Computed values

Q: What does r²SCAN+rVV10 give for the reaction O-H* + SiMe2(NMe2)2 → O-SiMe2(NMe2)* + HNMe2 (SiMe2(NMe2)2 = bis(dimethylamino)dimethylsilane) on Cu2O(100) with 5.6 bridging OH per 100 Å² (model for the native oxide on copper) (A = 1.43 nm² per cell)?
A: The Bader charge on the reacting O atom in the transition state is -1.19 e, the Bader charge on the reacting H atom in the transition state is 0.46 e, the Bader charge on the reacting Si atom in the transition state is 3.04 e and the Bader charge on the reacting N atom in the transition state is -1.34 e.

Q: What does binary-encounter-Bethe (BEB) theory on Hartree-Fock orbitals with an ωB97M-V threshold give for gaseous W(C2H4)(CO)5 (name: pentacarbonyl(ethylene)tungsten) (remark: not checked against measurements; its ionization threshold is unsure; Hartree-Fock's electronic state may differ from DFT's)?
A: The maximum total electron-impact ionization cross section is 22.9 Å² and the electron impact energy at maximum σ_ion is 86 eV.

Q: What does r2SCAN meta-GGA give for interstitial H in amorphous In-Ga-Zn oxide (In:Ga:Zn = 1:2:1) (mean over O sites bonded to 1 Ga + 3 Zn) (remark: a learned potential made the glass; not checked against measurements)?
A: The energy referenced to the average over O sites, charge +1 is 0.03 eV.

Q: What does r²SCAN+rVV10 give for I_ad on free-standing ML 2H-WSe2 (remark: not checked against measurements)?
A: The binding energy of the free neutral atom to the sheet (positive if bound) is 0.65 eV.

Task: estimate the r²SCAN+rVV10 result for yttrium and niobium co-doped tetragonal-phase HfO2 (P42/nmc), at 6.25% and 6.25% of cation sites, respectively (ε_xx = ε_yy = -2% referred to the polar phase's (001) plane, this phase's own lowest-energy orientation, one SQS realization, Hf28Y2Nb2O64) (remark: the tetragonal cell is distorted, and is tetragonal only on average).
Answer: average Born effective charge of Y 3.98 e, average Born effective charge of Hf 5.24 e, average Born effective charge of Nb 6.07 e and average Born effective charge of O -2.61 e

Q: What does RPBE give for Cu on Co's site in Co (Fm-3m) (remark: this method missed its lab check)?
A: The relaxation volume ΔV_rel is 1.0 Å³, the rate of change of formation energy with (111) in-plane biaxial tensile strain is -18 meV/% and the strain coefficient of the formation energy for uniaxial stress along [100], tension positive is -3 meV/%.

Q: What does ωB97M-V//ωB97X-D3(BJ) give for the gas-phase dissociative electron attachment e⁻ + ZnEt(CF3) → Zn(CF3)⁻ + C2H5 (remark: not checked against measurements)?
A: The E_th (thermochemical, 0 K) is 1.12 eV.

Task: estimate the r²SCAN+rVV10 result for Ga(NEt2)3 adsorbed on α-cristobalite SiO2(101) with 4.9 single silanols per nm² (molecular adsorption, coverage 0.61 nm⁻²) (remark: at best metastable, as a reacted form is lower in r2SCAN+rVV10).
Answer: shortest H···N hydrogen-bond distance (surface O-H donor) 1.70 angstrom, largest change in Ga-N bond length on adsorption 0.041 angstrom, largest change in C-N bond length on adsorption 0.022 angstrom and largest change in C-H bond length on adsorption -0.010 angstrom

Q: What does HSE06+D3(BJ) give for an undercoordinated O with one Hf neighbor near the interface of amorphous HfO2 on monolayer MoS2 (d_int = 2.0 Å (in a-HfO2, from interface #1)) (remark: one site in one model; a metastable level; this method missed its lab check)?
A: The trap level E_t(+1/0) measured from E_V of the MoS2 monolayer is 0.94 eV, the transition level below conduction band of monolayer MoS2 (+1/0) is 1.18 eV, the +1/0 CTL referenced to the VBM of amorphous HfO2 is 1.77 eV, the trap depth below the conduction band of amorphous HfO2, +1/0 transition is 3.79 eV, the trap level E_t(0/-1) measured from E_V of the MoS2 monolayer is 0.84 eV and the transition level below conduction band of monolayer MoS2 (0/-1) is 1.28 eV.

Task: estimate the r2SCAN meta-GGA result for C2/m β-Ga2O3 with 2.5% Ta substitution on the Ga sublattice (9.5×10²⁰ dopants/cm³) (periodic array of neutral dopants, site beside 6 O, at the undoped r2SCAN lattice) (remark: not checked against measurements).
Answer: SOC correction to E_F − E_C in a rigid-band model of the pristine host at equal electron density 0.000 eV

Q: What does r²SCAN+rVV10 give for an As dangling bond (backed by one Al, one Ga and one In) near the interface of Al2O3 on As-terminated In0.5Ga0.5As(001) (1.1 Å into the In0.5Ga0.5As from interface 1, the upper As-terminated (001) face of In0.5Ga0.5As against Al2O3, total charge 0, reaction: among the atoms of As• + HF, a step that breaks F-H and forms As-H) (remark: one path at one site in one model; a more direct path may be much lower; not checked against measurements)?
A: The energy at the top of the minimum-energy path relative to the unreacted neutral dangling bond and isolated HF is -0.12 eV.

Task: estimate the RPBE//r²SCAN+rVV10 result for HfCl4 adsorbed on TiN(111), with a full layer of F in the places of the next N (0.93 nm² cell) (remark: not checked against measurements).
Answer: molecular adsorption energy (negative if bound) 0.26 eV

Q: What does harmonic transition-state theory on RPBE//rev-vdW-DF2 give for Al(CH3)2ClF* dissociation to Al(CH3)ClF* + CH3* on RuAl(100)-Al?
A: The log10 of the forward rate constant in s⁻¹ at 200 °C is 3.8, the log10 of the forward rate constant in s⁻¹ at 300 °C is 5.2, the log10 of the forward rate constant in s⁻¹ at 400 °C is 6.1 and the common logarithm of the rate constant of the back reaction in s⁻¹ per site, at 300 °C and unit coverages is 5.9.

Q: What does RPBE//rev-vdW-DF2 give for the reaction Ru(Me-amd)(CO)* → Ru(Me-amd)* + CO* on Ru(0001) (Me-amd: N,N'-dimethylacetamidinate) (remark: this method puts whole depositions too far uphill)?
A: The energy of reaction with all species adsorbed separately is 0.23 eV.

Task: estimate the rev-vdW-DF2 result for an adsorbed CH3O layer on Sc/Si-terminated ScSi(010) (lattice constants c < a < b) (in-plane cell area 1.16 nm²) (remark: the surface itself rearranges; the program warned about an electronic state).
Answer: work function at an adsorbate density of 7.7 nm⁻² 3.31 eV, average net Bader charge on each adsorbate at 7.7 nm^-2 -0.67 e, work function at an adsorbate density of 8.6 nm⁻² 3.46 eV and average net Bader charge on each adsorbate at 8.6 nm^-2 -0.65 e

Task: estimate the r2SCAN meta-GGA result for an O atom (bonded to 1 In, 1 Ga and 1 Zn; 3.01 Å from the defect) at interstitial H (charge -1; as H on metal; nearest metals Zn at 1.7 Å, Zn at 1.8 Å, Zn at 3.5 Å, Ga at 3.6 Å and In at 3.7 Å) in underdense amorphous InGaZnO4 of density 5.24 g/cm³ (remark: such values missed their lab check; a learned potential made the glass; usually not the lowest form at this charge; includes a lasting rearrangement of the glass).
Answer: ¹⁷O quadrupole coupling C_Q (eQV_zz/h) 5.36 MHz and quadrupolar asymmetry parameter η_Q 0.24